With r2SCAN+rVV10, we obtain for tetragonal BaSrCd2Cr4O16 [P-4m2, #115] (remark: doubtful: the cell and its end members may not have kept one structure) an energy of mixing from SrCdCr2O8 and BaCdCr2O8 in the I-4m2 structure of 3.790 meV/atom.